Calculations on TiTa$_2$AlC$_2$ (space group P6$_3$/mmc, no. 194) (fixed TiMo$_2$AlC$_2$ cell) with WC yield a density of states N(E) averaged over approximately E$_F$ ± 0.4 eV of 0.258 states/eV per atom.
With MACE-MPA-0 (machine-learned potential), we obtain for BaSrHf3O8 (space group Cm) an E$_{form}$ of -3.53 eV per atom.
Calculations on MgIr$_2$Ga (space group Fm$\bar{3}$m, no. 225) with HSE06 yield a calculated band-gap energy of 0.00 eV.
With HSE06, we obtain for InGa$_4$P$_2$As$_3$ (space group R3m, no. 160) a volume of 23.0 Å3/atom.
With HSEsol, we obtain for MnNbAl (space group P6$_3$/mmc, no. 194) a compression modulus of 121 GPa.
With PET-OMAD-S (machine-learned potential), we obtain for SnGe9 (space group Imm2) a volume of 23.9 Å3/atom.
With r2SCAN, we obtain for Cs3RbCu2P2 (space group Pm) (-3.6% biaxial strain in the (100) plane) (remark: without LO-TO splitting) a maximum zone-center phonon frequency (no LO-TO splitting) of 342 cm⁻¹.
With HSE06, we obtain for Ba2ZrTaO6 (space group Fm-3m) an E$_{form}$ of -3.17 eV per atom.
With HSE06, we obtain for chalcopyrite zinc tin phosphide (space group I$\bar{4}$2d, no. 122) a unit-cell parameter a of 5.669 angstrom, a lattice parameter c of 11.35 angstrom, a crystal density of 4.482 g cm⁻³, an average distance from each atom to its closest neighbor of 2.428 angstrom, a minimum first-shell coordination distance d$_{min}$ of Zn of 2.399 angstrom and a distance from Zn to its farthest first-shell neighbor of 2.399 angstrom. When it is measured, a = 5.651 Å and the density is 4.52 g/cm³ (chalcopyrite, 298 K, X-ray).
Calculations on AlB2N3 (space group Cmc21) (at 8 GPa) with evGW0@PBEsol yield a calculated band-gap energy of 6.08 eV.
Calculations on Ti$_6$CuTe$_2$ (space group P$\bar{6}$2m, no. 189) with r2SCAN (remark: doubtful) yield a phonon-induced electrical resistivity parallel to the basal plane at 300 K of 330.2 μΩ·cm, a phonon-limited electrical resistivity ρ$_c$ at 300 K of 21.14 μΩ·cm, an electron-phonon interaction constant lambda of 0.221 and an electron mean free path at 300 K of 4.896 nm.
Calculations on Mg₄VSbAs₆ (space group Cm) with PBEsol yield a compression modulus of 49 GPa.
With HSE06, we obtain for SiGe7 (space group I-42m) a calculated minimum vertical band gap of 1.161 eV.
With PBEsol, we obtain for Mn$_2$VAl$_3$ (space group P4/mmm, no. 123) a c$_{13}$ of 116.8 GPa, a c$_{33}$ of 168.0 GPa, a c$_{44}$ of 131.5 GPa, a maximum spin magnetic moment on a single atom of 2.398 μB, a Voigt-Reuss-Hill Poisson ratio ν$_{VRH}$ of 0.263 and a longitudinal wave velocity of the polycrystalline aggregate of 7.089 km s⁻¹.
Calculations on B27 titanium monosilicide with MACE-MPA-0 (machine-learned potential) yield an E$_{form}$ of -0.77 eV per atom. Experiment gives it a formation enthalpy of -39.2 kcal/mol (orthorhombic).
With PET-OMat-S (machine-learned potential), we obtain for FeCu$_4$In (space group F$\bar{4}$3m, no. 216) (remark: not the ground state) a shear modulus (VRH average) of 34.21 GPa, an E$_{VRH}$ of 93.04 GPa, a c$_{11}$ of 144.0 GPa, a c$_{12}$ of 94.04 GPa, a c$_{44}$ of 42.20 GPa and a Voigt-Reuss-Hill Poisson ratio ν$_{VRH}$ of 0.360.
Calculations on Li$_3$Bi (lithium bismuthide) (space group Immm, no. 71) with PET-OMAD-S (machine-learned potential) yield a volume of 18.4 Å3/atom.
With HSEsol, we obtain for Ca6AgAuIn4 (space group I4/mmm) a volume of 26.4 Å3/atom.
Calculations on NiGe$_2$ (nickel digermanide) (space group Pnnm, no. 58) with PBEsol yield a compression modulus of 123 GPa.
With r2SCAN, we obtain for K2SrSnTe4 (space group I-42m) an E$_{form}$ of -1.12 eV per atom.
With PBEsol, we obtain for AlCoCuNi (space group Pmmm, no. 47) a compression modulus of 191 GPa.
With HSE12, we obtain for GaAl2NAs2 (space group Cm) a volume of 18.6 Å3/atom.
With PBEsol, we obtain for LaCdAsO (space group P4/nmm, no. 129) a compression modulus of 70 GPa.
With r2SCAN, we obtain for TaIrCu4 (space group F-43m) a volume of 12.6 Å3/atom.